Simulation summary

| Crystal | Symmetry | Case | Functional | Remark | Result |
|---|---|---|---|---|---|
| ordered Sc0.5In0.5N | No. 160 | (0001)-plane biaxial strain: -1.5%, cell clamped out of plane | PET-MAD-S 1.6+D3(BJ) (machine-learned potential) | without LO-TO splitting | highest phonon wavenumber at q = 0 (without LO–TO splitting) 607 1/cm |
| LaSc3Se4O4 | No. 5 | - | r2SCAN | doubtful: the cell and its end members may not have kept one structure | mixing energy relative to ScSeO and LaSeO in the Cmce structure 29.42 meV atom⁻¹ |
| L10 MnAl | - | -0.5% [100] uniaxial strain | r2SCAN | - | frequency of the lowest Γ-point optical mode (negative values denote imaginary frequencies) 277.9 1/cm |
| SrTaN2 | No. 166 | - | r2SCAN | - | average DOS within approximately ±0.2 eV of the Fermi level 0.342 states/eV per atom; average vF 5.713 10⁵ m/s |